Calculated properties

NiTh2N3 (space group Immm); r²SCAN+rVV10; magnetization M 0.0 μB/atom
KSn30MoSe32 (space group P1); r²SCAN+rVV10; calculated density 5.95 g cm⁻³; energy relative to competing phases 30 meV atom⁻¹; atomization energy per atom 3.57 eV atom⁻¹
CaTh(PO4)2 (space group P21); r2SCAN; bulk modulus 107 GPa
CsPt6Te2 (space group Fmmm); r²SCAN+rVV10; ΔEf -0.3 eV atom⁻¹
Rh5Pd2 (space group R-3m); PBEsol; magnetization M 0.0 μB/atom
PdHf7Ge16O48 (space group P2); r2SCAN; magnetization M 0.0 μB/atom
LiGa4Al12As16 (space group I-43m), (110) surface; RPBE; E_ads(N) from RPBE -0.17 eV
Cu3AlSiSe5 (space group Cc); HSE06; calculated band gap Eg 0.6 eV
CuFeMo2O8 (space group C2/c); r²SCAN+U (remark: the magnetic order is undecided); largest local moment 3.91 Bohr magnetons; μ_0M_s 0.35 T; magnetic energy difference ΔE = E_other − EFM (lowest-energy other order) 0.0 meV per magnetic atom
Sm2MnRhO6 (space group P21/c); r2SCAN (remark: 4f moments left out); largest local moment 3.22 Bohr magnetons; μ_0M_s 0.00 T; magnetic energy difference ΔE = E_other − EFM (lowest-energy other order) -14 meV per magnetic atom
NaLaSi4 (space group P-3m1), face: (0 0 1); r2SCAN; {0001} Wulff area fraction 21 %
ZrNbSi (space group Pnma); r2SCAN; average vacancy-set energy 3.31 eV